## La₃Pd₃Au₂ in P6̄2m
r2SCAN results
unscreened plasma energy of free electrons: 3.05 eV
least unscreened plasma energy over polarisations: 2.71 eV
lowest plasmon: 10.08 eV
sunlight absorbed by an opaque piece: 47 %
daylight through a 10 nm film: 39 %
width of hyperbolic range: 0.00 eV

## Ca₃MgBr₆Cl₂ in C2/m
r²SCAN+rVV10 results
nearest neighbours (Mg–Br): 2.66 Å
nearest neighbours (Ca–Cl): 2.75 Å

## K₆TaAs₄ in P6₃mc
r²SCAN+rVV10 results
volume: 34 Å³ per atom

## CsTiSeS₂ in P1̄
r²SCAN+rVV10 results
band centre from the valence band top (filled shells, S 3p): -2.22 eV

## Ba₃Mg₃Zn₂ in Cmcm
r2SCAN results
formation energy: 0.0 eV per atom

## ThRuSi₃ in I4mm
r2SCAN results
states at Fermi level with spin-orbit coupling: 0.32 per eV per atom

## OsBrCl₄ in P1̄
HSE06 results
computed least direct gap: 1.71 eV

## ScAg₂Ga in P6₃/mmc
r2SCAN results
reflectance (450 nm): 52 %
reflectance (550 nm): 51 %
reflectance (633 nm): 50 %
reflectance (650 nm): 50 %

## Sc₂Co₃Pt in R3̄m
r2SCAN results
remark: metallic, and in good metals electrons carry most of the heat
bulk over shear modulus: 2.19
longitudinal sound speed: 5.29 km/s
transverse sound speed: 2.82 km/s
mean sound speed: 3.15 km/s
Debye temperature: 383 K
minimum lattice thermal conductivity: 1.0 W/(m K)

## Cs3MoF8 in I-42m
HSE06 results
sizes of the largest moments within atomic spheres (Mo): 0.60 μB

## Nb₈V₂W in C2/m
r2SCAN results
nearest neighbours (Nb–Nb): 2.76 Å
nearest neighbours (V–V): 2.76 Å
nearest neighbours (Nb–W): 2.78 Å

## K₂Li₂PbO₄ in C2/m
HSE06 results
computed least direct gap: 3.20 eV
computed band gap with spin-orbit coupling: 3.03 eV
computed least direct gap with spin-orbit coupling: 3.20 eV

## TiPd4Au4 in I4/mmm
r2SCAN results
quadrupole coupling size (Pd): 99.3 MHz
highest NQR line (Pd): 29.0 MHz

## MgMnP in P4/nmm
r2SCAN results
quadrupole coupling size (Mn): 20.5 MHz
highest NQR line (Mn): 6.06 MHz
field gradient Vzz (P): 1.73 ×10²¹ V/m²
field gradient's asymmetry (P): 0.58

## CoNiPt₄ in P4/mmm
r2SCAN results
resistivity times mean free path along worst axis: 10.6 ×10⁻¹⁶ Ω m²
spin polarisation of current: 32 %

## CuZnP in C2
r2SCAN results
absorption of a small sphere in water (400 to 700 nm): 5.7 μm²/μm³
absorption of a small sphere in water (700 to 1350 nm): 0.71 μm²/μm³

## Ra2HgSn in Fm-3m
r2SCAN results
volume: 41 Å³ per atom

## Rh₅Al₂As in Pbam
r2SCAN results
plasma frequency: 2.54 eV
rms Fermi velocity: 2.11 ×10⁵ m/s
resistivity times mean free path: 17.7 ×10⁻¹⁶ Ω m²
lowest plasma frequency: 2.28 eV
highest plasma frequency: 2.89 eV
resistivity times mean free path along best axis: 14.1 ×10⁻¹⁶ Ω m²

## La₂Fe₂B₂C in C2/m
r2SCAN results
states at the Fermi level per eV per atom of its element (La 5d): 0.56
states at the Fermi level per eV per atom of its element (La 4f): 0.075
states at the Fermi level per eV per atom of its element (Fe 3d): 0.80
states at the Fermi level per eV per atom of its element (B 2p): 0.19
states at the Fermi level per eV per atom of its element (C 2p): 0.13

## Tl₃Ce₃NpS₈ in R3̄m
r²SCAN+rVV10 results
formation energy: -1.7 eV per atom

## Zr2CuGa2 in P4/mbm
r2SCAN results
field gradient Vzz (Zr): -7.33 ×10²¹ V/m²
field gradient's asymmetry (Zr): 0.15
quadrupole coupling size (Zr): 31.2 MHz
highest NQR line (Zr): 9.31 MHz
field gradient Vzz (Cu): -2.28 ×10²¹ V/m²
field gradient's asymmetry (Cu): 0.00

## KErTe₂ in R3̄m
r²SCAN+rVV10 shifted to the HSE06 gap results
refractive index at long wavelengths: 2.47
electronic permittivity: 6.13
refractive index at 589 nm: 2.73
birefringence at long wavelengths: 0.163
birefringence at 589 nm: 0.277
onset of direct absorption at 1 per μm: 3.08 eV

## HgCoBr₄ in P4̄2c
HSE06 results
computed band gap: 2.9 eV

## HfPd₆Cu₅ in Cmmm
r2SCAN results
absorption of a small sphere in water (400 to 700 nm): 14 μm²/μm³
absorption of a small sphere in water (700 to 1350 nm): 5.0 μm²/μm³

## LiLa₄AgO₈ in Cmmm
r2SCAN results
mean electron effective mass: 1.20 electron masses

## Mn₃Rh₄Sb in I4/mmm
r2SCAN results
states at Fermi level with spin-orbit coupling: 0.20 per eV per atom

## Rb₂CuBr₃ in Pnma
HSE06 results
computed band gap: 3.7 eV

## orthorhombic holmium manganite
r²SCAN+U results
Curie temperature without 4f moments: 93 K
mean field temperature without 4f moments: 148 K
Curie Weiss temperature without 4f moments: 148 K
magnon bandwidth: 40 meV
spin wave stiffness: 33 meV Å²
exchange stiffness: 0.96 pJ/m

## Sc3Mg3PdAu2 in P-62m
r2SCAN results
mean Bader charge (Sc): 1.56 e
mean Bader charge (Mg): 1.45 e
mean Bader charge (Pd): -3.32 e
mean Bader charge (Au): -2.85 e

## Li4Y3VO8 in C2
r²SCAN+U shifted to the HSE06 gap results
refractive index at long wavelengths: 1.85
electronic permittivity: 3.41
refractive index at 589 nm: 1.87
birefringence at long wavelengths: 0.018
birefringence at 589 nm: 0.019
Abbe number: 44

## C₇H₁₁NO₇ in P2₁
r²SCAN+rVV10 results
nearest neighbours (H–O): 0.97 Å
nearest neighbours (H–N): 1.03 Å
nearest neighbours (C–H): 1.08 Å
nearest neighbours (C–O): 1.22 Å

## Li2NpSnSe4 in P2/m
r2SCAN results
computed least direct gap: 0.28 eV
computed band gap with spin-orbit coupling: 0.06 eV